Relaxed structures from a DFT study of SiMe3(NHSiMe3) adsorbed on θ-TaN(0001), with a full layer of NH in the places of the next N

They can include metastable forms and reference structures, such as a clean host or a free molecule. Learned potentials proposed many of the starting structures, and made any amorphous part.

A slab (C6H31N49Si2Ta48), relaxed in r2SCAN+rVV10 with the first 36 atoms held:
136
Lattice="10.1499 0 0 -5.0749 8.79 0 0 0 35" pbc="T T F"
Ta 0 0 5
Ta 5.075 0 5
Ta 2.537 1.465 5
Ta 7.612 1.465 5
Ta 0 2.93 5
Ta 5.075 2.93 5
Ta -2.537 4.395 5
Ta 2.537 4.395 5
Ta 0 5.86 5
Ta 5.075 5.86 5
Ta -2.537 7.325 5
Ta 2.537 7.325 5
N 3.383 0 6.44
N 8.458 0 6.44
N 0.846 1.465 6.44
N 5.921 1.465 6.44
N -1.692 2.93 6.44
N 3.383 2.93 6.44
N 0.846 4.395 6.44
N 5.921 4.395 6.44
N -1.692 5.86 6.44
N 3.383 5.86 6.44
N -4.229 7.325 6.44
N 0.846 7.325 6.44
Ta 0 0 7.88
Ta 5.075 0 7.88
Ta 2.537 1.465 7.88
Ta 7.612 1.465 7.88
Ta 0 2.93 7.88
Ta 5.075 2.93 7.88
Ta -2.537 4.395 7.88
Ta 2.537 4.395 7.88
Ta 0 5.86 7.88
Ta 5.075 5.86 7.88
Ta -2.537 7.325 7.88
Ta 2.537 7.325 7.88
N 3.382 -0.001 9.313
N 8.459 -0.001 9.313
N 0.846 1.464 9.313
N 5.92 1.464 9.312
N -1.692 2.93 9.313
N 3.382 2.929 9.313
N 0.845 4.395 9.313
N 5.921 4.394 9.312
N -1.692 5.86 9.314
N 3.383 5.859 9.312
N -4.229 7.325 9.313
N 0.845 7.324 9.313
Ta 2.536 1.463 10.772
Ta 7.612 1.464 10.769
Ta -0.001 2.929 10.769
Ta 5.074 2.928 10.768
Ta 2.536 4.393 10.769
Ta 7.611 4.395 10.771
Ta -0.002 5.859 10.771
Ta 5.075 5.859 10.769
Ta -2.539 7.324 10.773
Ta 2.538 7.323 10.768
Ta -5.075 8.789 10.772
Ta -0.002 8.788 10.769
N 3.383 0 12.179
N 0.845 1.465 12.178
N 5.921 1.463 12.172
N 3.382 2.928 12.174
N 8.456 2.93 12.174
N 0.845 4.396 12.174
N 5.919 4.392 12.174
N -1.693 5.86 12.179
N 3.383 5.858 12.172
N 0.847 7.324 12.174
N 5.92 7.324 12.179
N 3.384 8.789 12.175
Ta 0.001 0 13.646
Ta 2.534 1.462 13.646
Ta 7.613 1.463 13.634
Ta -0.004 2.933 13.633
Ta 5.074 2.922 13.633
Ta 2.535 4.392 13.634
Ta 7.608 4.395 13.641
Ta -0.001 5.862 13.641
Ta 5.075 5.856 13.633
Ta -2.54 7.327 13.649
Ta 2.541 7.32 13.633
Ta 0 8.786 13.632
N 3.393 0.003 14.879
N 8.451 0.001 14.869
N 0.841 1.475 14.873
N 5.923 1.464 14.868
N -1.69 2.928 14.869
N 3.388 2.938 14.87
N 0.849 4.394 14.87
N 5.913 4.393 14.868
N -1.69 5.859 14.877
N 3.385 5.859 14.867
N 0.853 7.332 14.868
N 5.915 7.318 14.878
H 3.481 0.033 15.886
H 8.403 0.006 15.88
H 0.819 1.524 15.883
H 5.929 1.479 15.88
H 8.474 2.897 15.881
H 3.416 2.988 15.88
H 0.878 4.371 15.881
H 5.875 4.393 15.879
H -1.66 5.816 15.885
H 3.379 5.867 15.88
H 5.857 7.262 15.887
H 0.883 7.373 15.878
H 2.592 1.543 17.076
H 7.538 4.367 17.149
H 0.075 5.918 17.136
H 4.987 8.777 17.07
H -2.549 7.365 17.173
C 10.084 0.01 18.163
C 2.55 1.538 18.169
C 7.554 4.421 18.242
C 0.028 5.936 18.229
N -2.554 7.376 18.194
H 9.554 0.912 18.484
H 3.576 1.603 18.541
H 2.018 2.442 18.481
H 4.449 7.933 18.525
H 8.067 3.526 18.608
H 6.518 4.381 18.59
H 0.547 5.044 18.595
H 0.585 6.813 18.57
Si -1.745 5.982 18.834
Si -3.377 8.781 18.792
C 1.666 0.039 20.658
C -1.732 5.978 20.701
H 1.137 0.947 20.962
H -1.208 5.077 21.032
H 2.663 0.079 21.099
H -2.734 5.95 21.131
H -1.206 6.835 21.121
H -3.94 7.982 21.094

A slab (C6H31N49Si2Ta48), relaxed in r2SCAN+rVV10 with the first 36 atoms held:
136
Lattice="10.1499 0 0 -5.0749 8.79 0 0 0 35" pbc="T T F"
Ta 0 0 5
Ta 5.075 0 5
Ta 2.537 1.465 5
Ta 7.612 1.465 5
Ta 0 2.93 5
Ta 5.075 2.93 5
Ta -2.537 4.395 5
Ta 2.537 4.395 5
Ta 0 5.86 5
Ta 5.075 5.86 5
Ta -2.537 7.325 5
Ta 2.537 7.325 5
N 3.383 0 6.44
N 8.458 0 6.44
N 0.846 1.465 6.44
N 5.921 1.465 6.44
N -1.692 2.93 6.44
N 3.383 2.93 6.44
N 0.846 4.395 6.44
N 5.921 4.395 6.44
N -1.692 5.86 6.44
N 3.383 5.86 6.44
N -4.229 7.325 6.44
N 0.846 7.325 6.44
Ta 0 0 7.88
Ta 5.075 0 7.88
Ta 2.537 1.465 7.88
Ta 7.612 1.465 7.88
Ta 0 2.93 7.88
Ta 5.075 2.93 7.88
Ta -2.537 4.395 7.88
Ta 2.537 4.395 7.88
Ta 0 5.86 7.88
Ta 5.075 5.86 7.88
Ta -2.537 7.325 7.88
Ta 2.537 7.325 7.88
N 3.383 -0.001 9.312
N 8.457 -0.001 9.313
N 0.845 1.464 9.312
N 5.92 1.465 9.313
N -1.692 2.93 9.312
N 3.383 2.93 9.313
N 0.845 4.395 9.313
N 5.92 4.395 9.313
N -1.691 5.859 9.313
N 3.383 5.86 9.313
N -4.229 7.324 9.313
N 0.846 7.324 9.313
Ta 2.537 1.464 10.769
Ta 7.611 1.464 10.769
Ta -0.001 2.929 10.769
Ta 5.074 2.929 10.771
Ta 2.537 4.395 10.769
Ta 7.611 4.394 10.77
Ta 0 5.859 10.771
Ta 5.074 5.859 10.772
Ta -2.538 7.323 10.769
Ta 2.537 7.324 10.772
Ta -0.001 8.789 10.77
Ta 5.074 8.788 10.769
N 8.457 0 12.174
N 0.845 1.464 12.173
N 5.919 1.465 12.175
N 3.382 2.929 12.174
N 8.458 2.929 12.173
N 0.845 4.394 12.174
N 5.919 4.395 12.177
N -1.691 5.859 12.175
N 3.384 5.861 12.178
N -4.229 7.324 12.175
N 0.846 7.324 12.177
N -1.693 8.789 12.173
Ta 2.536 1.462 13.636
Ta 7.608 1.465 13.634
Ta -0.002 2.927 13.636
Ta 5.071 2.929 13.644
Ta 2.538 4.396 13.631
Ta 7.612 4.392 13.634
Ta 0.001 5.857 13.644
Ta 5.074 5.86 13.646
Ta -2.536 7.321 13.634
Ta 2.538 7.325 13.646
Ta -0.003 8.789 13.634
Ta 5.073 8.787 13.632
N 3.382 0.001 14.869
N 8.463 0.011 14.868
N 0.847 1.467 14.87
N 5.924 1.462 14.871
N -1.691 2.93 14.869
N 3.374 2.931 14.869
N 0.851 4.388 14.869
N 5.926 4.394 14.874
N -1.696 5.861 14.871
N 3.382 5.858 14.877
N -4.222 7.335 14.868
N 0.842 7.33 14.873
H 3.388 0.006 15.882
H 8.492 0.063 15.877
H 5.95 1.435 15.882
H 0.845 1.463 15.883
H -1.689 2.937 15.882
H 3.332 2.942 15.879
H 0.881 4.357 15.879
H 5.971 4.395 15.883
H 3.355 5.812 15.889
H -1.732 5.871 15.882
H -4.193 7.386 15.878
H 0.82 7.369 15.883
H 4.914 2.854 17.101
H 0.013 5.698 17.099
H 5.284 5.967 17.124
H 2.53 7.564 17.118
H 2.305 4.008 18.042
C 4.907 2.836 18.194
C -0.001 5.69 18.192
C 5.502 5.837 18.188
C 2.312 7.692 18.182
H 6.564 5.587 18.287
H 1.571 8.491 18.281
H 4.228 2.04 18.515
H 5.914 2.563 18.523
H -0.36 4.71 18.52
N 2.753 4.78 18.518
H -0.735 6.435 18.515
H 5.344 6.8 18.681
H 3.228 8.031 18.672
Si 4.42 4.493 18.913
Si 1.679 6.088 18.911
C 4.699 4.458 20.762
C 1.513 6.317 20.761
H 5.744 4.222 20.984
H 0.789 7.107 20.981
H 4.075 3.705 21.249
H 4.48 5.421 21.228
H 2.458 6.607 21.224
H 1.171 5.402 21.25

A slab (C6H31N49Si2Ta48), relaxed in rev-vdW-DF2 with the first 36 atoms held:
136
Lattice="10.1844 0 0 -5.0922 8.8199 0 0 0 35.119" pbc="T T F"
Ta 0 0 5.017
Ta 5.092 0 5.017
Ta 2.546 1.47 5.017
Ta 7.638 1.47 5.017
Ta 0 2.94 5.017
Ta 5.092 2.94 5.017
Ta -2.546 4.41 5.017
Ta 2.546 4.41 5.017
Ta 0 5.88 5.017
Ta 5.092 5.88 5.017
Ta -2.546 7.35 5.017
Ta 2.546 7.35 5.017
N 3.394 0 6.462
N 8.487 0 6.462
N 0.849 1.47 6.462
N 5.941 1.47 6.462
N -1.698 2.94 6.462
N 3.395 2.94 6.462
N 0.849 4.41 6.462
N 5.941 4.41 6.462
N -1.698 5.88 6.462
N 3.394 5.88 6.462
N -4.243 7.35 6.462
N 0.849 7.35 6.462
Ta 0 0 7.907
Ta 5.092 0 7.907
Ta 2.546 1.47 7.907
Ta 7.638 1.47 7.907
Ta 0 2.94 7.907
Ta 5.092 2.94 7.907
Ta -2.546 4.41 7.907
Ta 2.546 4.41 7.907
Ta 0 5.88 7.907
Ta 5.092 5.88 7.907
Ta -2.546 7.35 7.907
Ta 2.546 7.35 7.907
N 3.394 0 9.345
N 8.487 0 9.344
N 0.849 1.47 9.345
N 5.941 1.469 9.344
N -1.698 2.94 9.344
N 3.394 2.939 9.344
N 0.848 4.41 9.344
N 5.941 4.41 9.344
N -1.698 5.88 9.345
N 3.395 5.88 9.344
N 0.848 7.349 9.344
N -4.243 7.35 9.345
Ta 2.545 1.468 10.808
Ta 7.638 1.469 10.805
Ta -0.001 2.939 10.806
Ta 5.091 2.938 10.805
Ta -2.547 4.41 10.807
Ta 2.545 4.408 10.805
Ta -0.001 5.879 10.807
Ta 5.092 5.879 10.806
Ta -2.547 7.349 10.809
Ta 2.546 7.349 10.805
Ta -5.092 8.819 10.808
Ta -0.001 8.818 10.806
N 3.394 0 12.219
N 8.488 0 12.215
N 0.848 1.47 12.218
N 5.941 1.469 12.213
N -1.699 2.941 12.215
N 3.394 2.939 12.215
N 0.848 4.411 12.215
N 5.94 4.408 12.214
N -1.698 5.881 12.22
N 3.395 5.879 12.213
N 0.85 7.349 12.214
N -4.244 7.35 12.219
Ta 0.001 0 13.689
Ta 2.544 1.468 13.689
Ta 7.638 1.469 13.679
Ta -0.003 2.942 13.678
Ta 5.091 2.935 13.678
Ta 2.545 4.408 13.679
Ta 7.635 4.409 13.685
Ta 0 5.881 13.685
Ta 5.092 5.877 13.678
Ta 2.549 7.347 13.678
Ta -2.548 7.351 13.692
Ta 0 8.817 13.678
N 3.404 0.003 14.928
N 8.481 0.001 14.921
N 0.845 1.478 14.924
N 5.942 1.469 14.92
N -1.696 2.938 14.921
N 3.399 2.947 14.921
N 0.851 4.409 14.921
N 5.935 4.409 14.919
N -1.696 5.879 14.927
N 3.396 5.879 14.919
N 5.936 7.344 14.928
N 0.854 7.356 14.92
H 3.478 0.029 15.946
H 8.442 0.006 15.941
H 0.827 1.519 15.943
H 5.948 1.481 15.941
H 8.5 2.913 15.942
H 3.423 2.989 15.941
H 0.877 4.391 15.941
H 5.9 4.409 15.94
H -1.669 5.842 15.945
H 3.393 5.885 15.941
H 5.885 7.299 15.947
H 0.88 7.39 15.94
H 2.612 1.549 17.22
H 4.997 8.809 17.229
H 7.547 4.37 17.271
H 0.075 5.93 17.272
H -2.557 7.382 17.317
C 10.121 0.017 18.33
C 2.579 1.537 18.321
N -2.562 7.388 18.346
C 7.565 4.416 18.372
C 0.026 5.929 18.373
H 2.055 2.451 18.648
H 9.596 0.931 18.655
H 3.617 1.589 18.688
H 8.081 3.51 18.732
H 6.523 4.376 18.727
H 0.544 5.022 18.727
H 0.59 6.805 18.733
H 4.464 7.968 18.704
Si -1.756 5.976 18.981
Si -3.378 8.808 18.952
C 1.693 0.037 20.827
C -1.747 5.957 20.856
H 1.167 0.954 21.138
H -1.224 5.045 21.185
H 2.702 0.072 21.262
H -2.758 5.93 21.286
H -1.213 6.816 21.287
H -3.934 8.005 21.269

A slab (C6H31N49Si2Ta48), relaxed in vdW-DF2 with the first 36 atoms held:
136
Lattice="10.427 0 0 -5.2135 9.03 0 0 0 35.9555" pbc="T T F"
Ta 0 0 5.136
Ta 5.214 0 5.136
Ta 2.606 1.505 5.136
Ta 7.82 1.505 5.136
Ta 0 3.01 5.136
Ta 5.214 3.01 5.136
Ta -2.606 4.515 5.136
Ta 2.606 4.515 5.136
Ta 0 6.02 5.136
Ta 5.213 6.02 5.136
Ta -2.606 7.525 5.136
Ta 2.606 7.525 5.136
N 3.475 0 6.616
N 8.689 0 6.616
N 0.869 1.505 6.616
N 6.083 1.505 6.616
N -1.738 3.01 6.616
N 3.475 3.01 6.616
N 0.869 4.515 6.616
N 6.083 4.515 6.616
N -1.738 6.02 6.616
N 3.475 6.02 6.616
N -4.345 7.525 6.616
N 0.869 7.525 6.616
Ta 0 0 8.095
Ta 5.214 0 8.095
Ta 2.606 1.505 8.095
Ta 7.82 1.505 8.095
Ta 0 3.01 8.095
Ta 5.214 3.01 8.095
Ta -2.606 4.515 8.095
Ta 2.606 4.515 8.095
Ta 0 6.02 8.095
Ta 5.213 6.02 8.095
Ta -2.606 7.525 8.095
Ta 2.606 7.525 8.095
N 3.475 -0.001 9.566
N 8.689 0 9.566
N 0.869 1.504 9.566
N 6.082 1.504 9.566
N -1.738 3.01 9.566
N 3.475 3.009 9.566
N 0.868 4.515 9.566
N 6.082 4.514 9.566
N -1.738 6.02 9.566
N 3.475 6.019 9.566
N -4.345 7.525 9.566
N 0.869 7.525 9.566
Ta 0 -0.001 11.066
Ta 2.606 1.504 11.066
Ta 7.82 1.504 11.064
Ta -0.001 3.01 11.065
Ta 5.213 3.009 11.064
Ta -2.607 4.515 11.065
Ta 2.606 4.514 11.064
Ta -0.001 6.02 11.065
Ta 5.214 6.019 11.064
Ta -2.608 7.525 11.067
Ta 2.607 7.524 11.064
Ta -0.001 9.029 11.064
N 3.475 0 12.509
N 8.69 0 12.506
N 0.868 1.506 12.508
N 6.083 1.504 12.505
N -1.739 3.01 12.506
N 3.475 3.009 12.506
N 0.869 4.516 12.506
N 6.082 4.513 12.506
N -1.738 6.02 12.509
N 3.476 6.019 12.505
N -4.345 7.525 12.509
N 0.87 7.525 12.505
Ta 0.001 0 14.015
Ta 2.604 1.503 14.015
Ta 7.821 1.504 14.009
Ta -0.002 3.012 14.008
Ta 5.213 3.006 14.008
Ta 2.605 4.513 14.009
Ta 7.818 4.515 14.011
Ta 0 6.021 14.011
Ta 5.214 6.017 14.007
Ta -2.609 7.526 14.017
Ta 2.609 7.522 14.008
Ta 0 9.028 14.007
N 3.483 0.002 15.265
N 8.685 0.001 15.26
N 0.866 1.512 15.262
N 6.084 1.505 15.259
N -1.737 3.01 15.26
N 3.479 3.015 15.259
N 0.871 4.516 15.26
N 6.078 4.514 15.259
N -1.736 6.019 15.262
N 3.477 6.02 15.259
N 0.874 7.53 15.257
N 6.078 7.521 15.265
H 3.537 0.02 16.28
H 8.662 0.004 16.276
H 0.853 1.544 16.277
H 6.087 1.511 16.276
H 3.494 3.042 16.276
H 8.693 2.996 16.277
H 0.887 4.508 16.277
H 6.057 4.511 16.275
H -1.716 5.993 16.276
H 3.475 6.024 16.276
H 6.035 7.488 16.28
H 0.894 7.553 16.273
H 2.697 1.564 17.693
H 0.045 6.145 17.728
H 5.157 9.022 17.7
H 7.745 4.554 17.755
H -2.66 7.56 17.799
C -0.018 0.042 18.792
C 2.657 1.551 18.786
C -2.632 4.591 18.848
C 0.005 6.161 18.821
N -2.637 7.583 18.821
H -0.523 0.966 19.096
H 2.141 2.463 19.108
H 3.687 1.598 19.155
H -2.085 3.701 19.181
H 6.772 4.519 19.229
H 0.542 5.276 19.182
H 0.552 7.047 19.159
H 4.617 8.228 19.182
Si -3.442 9.027 19.422
Si -1.785 6.179 19.451
C 1.748 0.05 21.311
C -1.755 6.17 21.341
H 1.227 0.96 21.625
H 2.751 0.082 21.743
H -1.223 5.274 21.674
H -3.995 8.231 21.748
H -2.755 6.14 21.777
H -1.231 7.035 21.755
